Relaxed structures from a DFT study of the reaction H(g) + NH2* → NH* + H2(g) (abstraction by a radical) at a surface C atom on otherwise H-covered diamond(110)

They can include metastable forms and reference structures, such as a clean host or a free molecule. Learned potentials proposed many of the starting structures, and made any amorphous part.

A slab (C96H49N), relaxed in r2SCAN+rVV10 with the first 48 atoms held:
146
Lattice="10.0618 0 0 0 10.6722 0 0 0 20" pbc="T T F"
H 0 0.266 6
H 2.515 0.266 6
H 5.031 0.266 6
H 7.546 0.266 6
H 1.258 2.402 6
H 3.773 2.402 6
H 6.289 2.402 6
H 8.804 2.402 6
H 0 3.823 6
H 2.515 3.823 6
H 5.031 3.823 6
H 7.546 3.823 6
H 1.258 5.96 6
H 3.773 5.96 6
H 6.289 5.96 6
H 8.804 5.96 6
H 0 7.381 6
H 2.515 7.381 6
H 5.031 7.381 6
H 7.546 7.381 6
H 1.258 9.517 6
H 3.773 9.517 6
H 6.289 9.517 6
H 8.804 9.517 6
C 0 0.889 6.882
C 2.515 0.889 6.882
C 5.031 0.889 6.882
C 7.546 0.889 6.882
C 1.258 1.779 6.882
C 3.773 1.779 6.882
C 6.289 1.779 6.882
C 8.804 1.779 6.882
C 0 4.447 6.882
C 2.515 4.447 6.882
C 5.031 4.447 6.882
C 7.546 4.447 6.882
C 1.258 5.336 6.882
C 3.773 5.336 6.882
C 6.289 5.336 6.882
C 8.804 5.336 6.882
C 0 8.004 6.882
C 2.515 8.004 6.882
C 5.031 8.004 6.882
C 7.546 8.004 6.882
C 1.258 8.893 6.882
C 3.773 8.893 6.882
C 6.289 8.893 6.882
C 8.804 8.893 6.882
C 0 -0.001 8.123
C 1.258 2.67 8.124
C 3.773 2.67 8.125
C 6.288 2.67 8.125
C 8.804 2.67 8.124
C 0 3.557 8.125
C 2.516 3.557 8.125
C 5.031 3.555 8.144
C 7.546 3.557 8.125
C 1.258 6.226 8.125
C 3.775 6.224 8.127
C 6.286 6.224 8.127
C 8.804 6.226 8.125
C 0 7.113 8.125
C 2.516 7.113 8.125
C 5.031 7.113 8.126
C 7.546 7.113 8.125
C 1.257 9.785 8.123
C 3.773 9.784 8.123
C 6.289 9.784 8.123
C 8.805 9.785 8.123
C 2.515 10.67 8.123
C 5.031 10.669 8.122
C 7.547 10.67 8.123
C 0 0.892 9.384
C 2.513 0.889 9.383
C 5.031 0.889 9.381
C 7.548 0.89 9.383
C 1.257 1.775 9.384
C 3.772 1.771 9.376
C 6.29 1.772 9.376
C 8.805 1.775 9.384
C 2.517 4.449 9.387
C 7.545 4.449 9.387
C 0 4.45 9.387
C 5.031 4.455 9.432
C 1.258 5.334 9.387
C 3.773 5.336 9.398
C 6.289 5.336 9.398
C 8.804 5.334 9.388
C 0 8.008 9.384
C 2.513 8.011 9.382
C 5.031 8.01 9.385
C 7.549 8.011 9.382
C 1.257 8.893 9.382
C 3.773 8.893 9.383
C 6.289 8.893 9.383
C 8.805 8.893 9.382
C 1.256 2.683 10.615
C 3.765 2.661 10.61
C 6.297 2.662 10.609
C 8.805 2.684 10.615
C 0 3.539 10.616
C 2.515 3.533 10.612
C 7.547 3.534 10.613
C 1.259 6.248 10.615
C 8.803 6.249 10.616
C 3.765 6.259 10.617
C 6.298 6.259 10.618
C 0 7.098 10.615
C 2.512 7.108 10.611
C 5.032 7.104 10.617
C 7.55 7.109 10.611
C 1.257 9.8 10.613
C 3.773 9.801 10.615
C 6.289 9.801 10.615
C 8.805 9.8 10.613
C 0 10.654 10.615
C 2.514 10.652 10.614
C 5.031 10.654 10.614
C 7.548 10.652 10.614
C 5.03 3.502 10.698
H 0 0.577 11.531
H 2.51 0.574 11.532
H 5.031 0.578 11.53
H 7.552 0.574 11.532
H 3.744 2.044 11.511
H 6.318 2.042 11.509
H 1.256 2.087 11.53
H 8.806 2.087 11.531
H 0 4.135 11.532
H 2.504 4.138 11.523
H 7.552 4.138 11.524
H 1.264 5.655 11.534
H 3.771 5.676 11.531
H 6.289 5.673 11.529
H 8.797 5.656 11.534
H 0 7.695 11.531
H 2.509 7.705 11.527
H 5.031 7.699 11.533
H 7.554 7.705 11.526
H 1.256 9.203 11.528
H 3.774 9.203 11.529
H 6.288 9.203 11.529
H 8.806 9.203 11.528
N 5.04 4.11 12.064
H 5.805 3.705 12.593
H 4.195 3.842 12.555

A slab (C96H50N, net moment 1 μB), relaxed in r2SCAN+rVV10 with the first 48 atoms held:
147
Lattice="10.0618 0 0 0 10.6722 0 0 0 20" pbc="T T F"
H 0 0.266 6
H 2.515 0.266 6
H 5.031 0.266 6
H 7.546 0.266 6
H 1.258 2.402 6
H 3.773 2.402 6
H 6.289 2.402 6
H 8.804 2.402 6
H 0 3.823 6
H 2.515 3.823 6
H 5.031 3.823 6
H 7.546 3.823 6
H 1.258 5.96 6
H 3.773 5.96 6
H 6.289 5.96 6
H 8.804 5.96 6
H 0 7.381 6
H 2.515 7.381 6
H 5.031 7.381 6
H 7.546 7.381 6
H 1.258 9.517 6
H 3.773 9.517 6
H 6.289 9.517 6
H 8.804 9.517 6
C 0 0.889 6.882
C 2.515 0.889 6.882
C 5.031 0.889 6.882
C 7.546 0.889 6.882
C 1.258 1.779 6.882
C 3.773 1.779 6.882
C 6.289 1.779 6.882
C 8.804 1.779 6.882
C 0 4.447 6.882
C 2.515 4.447 6.882
C 5.031 4.447 6.882
C 7.546 4.447 6.882
C 1.258 5.336 6.882
C 3.773 5.336 6.882
C 6.289 5.336 6.882
C 8.804 5.336 6.882
C 0 8.004 6.882
C 2.515 8.004 6.882
C 5.031 8.004 6.882
C 7.546 8.004 6.882
C 1.258 8.893 6.882
C 3.773 8.893 6.882
C 6.289 8.893 6.882
C 8.804 8.893 6.882
C 0 -0.001 8.123
C 1.258 2.67 8.125
C 3.773 2.669 8.125
C 6.288 2.67 8.125
C 8.804 2.67 8.125
C 0 3.557 8.125
C 2.516 3.557 8.125
C 5.031 3.555 8.145
C 7.546 3.558 8.125
C 1.258 6.226 8.125
C 3.775 6.224 8.128
C 6.287 6.224 8.127
C 8.804 6.226 8.125
C 0 7.113 8.125
C 2.516 7.113 8.125
C 5.031 7.112 8.125
C 7.546 7.113 8.125
C 1.256 9.785 8.123
C 3.773 9.784 8.123
C 6.289 9.784 8.123
C 8.805 9.785 8.123
C 2.514 10.67 8.123
C 5.031 10.668 8.122
C 7.548 10.67 8.123
C -0.001 0.892 9.384
C 2.513 0.889 9.382
C 5.03 0.891 9.383
C 7.548 0.89 9.383
C 1.256 1.774 9.384
C 3.77 1.771 9.377
C 6.29 1.773 9.376
C 8.805 1.775 9.385
C 2.517 4.449 9.387
C 7.545 4.45 9.387
C 0 4.45 9.387
C 5.033 4.456 9.434
C 1.259 5.334 9.387
C 3.774 5.335 9.399
C 6.29 5.337 9.399
C 8.804 5.334 9.387
C 0 8.008 9.384
C 2.513 8.011 9.382
C 5.031 8.01 9.385
C 7.55 8.011 9.383
C 1.256 8.893 9.382
C 3.773 8.891 9.381
C 6.289 8.891 9.381
C 8.805 8.893 9.382
C 1.255 2.683 10.615
C 3.764 2.66 10.61
C 6.299 2.663 10.605
C 8.804 2.685 10.616
C -0.001 3.539 10.616
C 2.514 3.531 10.61
C 7.546 3.537 10.614
C 1.259 6.248 10.616
C 8.803 6.248 10.616
C 3.767 6.261 10.615
C 6.299 6.259 10.619
C 0 7.098 10.616
C 2.512 7.109 10.61
C 5.034 7.104 10.616
C 7.55 7.108 10.612
C 1.257 9.801 10.614
C 3.772 9.801 10.614
C 6.289 9.801 10.615
C 8.805 9.801 10.614
C 5.031 10.646 10.603
C 0 10.654 10.615
C 2.514 10.653 10.615
C 7.547 10.653 10.615
C 5.031 3.501 10.698
H -0.001 0.578 11.531
H 2.514 0.574 11.533
H 7.549 0.573 11.534
H 6.326 2.04 11.504
H 1.256 2.086 11.531
H 3.743 2.05 11.516
H 8.804 2.089 11.532
H 0 4.135 11.533
H 2.498 4.131 11.525
H 7.536 4.132 11.528
H 1.264 5.655 11.534
H 3.758 5.69 11.535
H 6.285 5.662 11.524
H 8.796 5.653 11.534
H 0 7.695 11.532
H 2.509 7.706 11.526
H 5.033 7.7 11.532
H 7.555 7.705 11.528
H 1.256 9.204 11.53
H 3.778 9.205 11.53
H 6.285 9.204 11.529
H 8.805 9.204 11.529
H 5.029 0.559 11.558
N 5.093 4.08 12.074
H 4.16 4.214 12.443
H 5.499 3.356 12.663
H 5.018 0.997 13.003

A slab (C96H48N, net moment 1 μB), relaxed in r2SCAN+rVV10 with the first 48 atoms held:
145
Lattice="10.0618 0 0 0 10.6722 0 0 0 20" pbc="T T F"
H 0 0.266 6
H 2.515 0.266 6
H 5.031 0.266 6
H 7.546 0.266 6
H 1.258 2.402 6
H 3.773 2.402 6
H 6.289 2.402 6
H 8.804 2.402 6
H 0 3.823 6
H 2.515 3.823 6
H 5.031 3.823 6
H 7.546 3.823 6
H 1.258 5.96 6
H 3.773 5.96 6
H 6.289 5.96 6
H 8.804 5.96 6
H 0 7.381 6
H 2.515 7.381 6
H 5.031 7.381 6
H 7.546 7.381 6
H 1.258 9.517 6
H 3.773 9.517 6
H 6.289 9.517 6
H 8.804 9.517 6
C 0 0.889 6.882
C 2.515 0.889 6.882
C 5.031 0.889 6.882
C 7.546 0.889 6.882
C 1.258 1.779 6.882
C 3.773 1.779 6.882
C 6.289 1.779 6.882
C 8.804 1.779 6.882
C 0 4.447 6.882
C 2.515 4.447 6.882
C 5.031 4.447 6.882
C 7.546 4.447 6.882
C 1.258 5.336 6.882
C 3.773 5.336 6.882
C 6.289 5.336 6.882
C 8.804 5.336 6.882
C 0 8.004 6.882
C 2.515 8.004 6.882
C 5.031 8.004 6.882
C 7.546 8.004 6.882
C 1.258 8.893 6.882
C 3.773 8.893 6.882
C 6.289 8.893 6.882
C 8.804 8.893 6.882
C 1.258 2.67 8.125
C 3.773 2.669 8.126
C 6.289 2.669 8.126
C 8.805 2.669 8.124
C 0 3.556 8.125
C 2.516 3.557 8.125
C 5.031 3.555 8.14
C 7.546 3.557 8.124
C 1.258 6.227 8.125
C 3.774 6.226 8.124
C 6.286 6.226 8.125
C 8.804 6.226 8.125
C 0 7.113 8.125
C 2.515 7.113 8.125
C 5.03 7.113 8.125
C 7.546 7.113 8.126
C 1.257 9.785 8.124
C 3.773 9.785 8.124
C 6.289 9.784 8.124
C 8.805 9.784 8.124
C 0 10.671 8.124
C 2.515 10.671 8.124
C 5.031 10.67 8.123
C 7.547 10.67 8.123
C 0.001 0.891 9.384
C 2.514 0.891 9.385
C 5.031 0.89 9.383
C 7.549 0.889 9.384
C 1.258 1.776 9.385
C 3.774 1.774 9.38
C 6.29 1.772 9.38
C 8.806 1.774 9.384
C 0.001 4.45 9.387
C 2.516 4.449 9.387
C 7.546 4.449 9.386
C 5.029 4.459 9.412
C 1.258 5.334 9.387
C 3.772 5.336 9.394
C 6.288 5.334 9.396
C 8.804 5.333 9.387
C 0 8.007 9.385
C 2.513 8.01 9.384
C 5.03 8.011 9.383
C 7.547 8.009 9.384
C 1.257 8.892 9.384
C 3.772 8.893 9.384
C 6.289 8.892 9.384
C 8.805 8.891 9.384
C 1.258 2.686 10.616
C 3.759 2.668 10.613
C 6.301 2.668 10.612
C 8.808 2.683 10.614
C 0.002 3.539 10.616
C 2.515 3.54 10.616
C 7.551 3.534 10.61
C 1.258 6.245 10.617
C 8.803 6.245 10.617
C 3.767 6.256 10.614
C 6.288 6.256 10.612
C 0 7.097 10.617
C 2.512 7.104 10.614
C 5.027 7.103 10.614
C 7.547 7.102 10.617
C 1.257 9.8 10.615
C 3.773 9.801 10.616
C 6.289 9.801 10.616
C 8.805 9.8 10.615
C 0 10.654 10.616
C 2.515 10.653 10.616
C 5.031 10.655 10.616
C 7.548 10.652 10.616
C 5.036 3.518 10.692
H 0.001 0.578 11.532
H 2.512 0.576 11.532
H 5.03 0.579 11.531
H 7.551 0.575 11.532
H 1.259 2.091 11.532
H 3.741 2.064 11.521
H 6.317 2.056 11.518
H 8.807 2.087 11.53
H 0.001 4.134 11.532
H 2.532 4.13 11.532
H 7.566 4.134 11.524
H 1.264 5.649 11.533
H 3.785 5.654 11.523
H 6.274 5.664 11.531
H 8.803 5.651 11.535
H 0 7.694 11.532
H 2.511 7.7 11.53
H 5.029 7.699 11.53
H 7.548 7.699 11.531
H 1.257 9.204 11.53
H 3.773 9.204 11.531
H 6.288 9.204 11.531
H 8.805 9.204 11.531
N 4.952 4.123 12.007
H 5.871 4.036 12.449
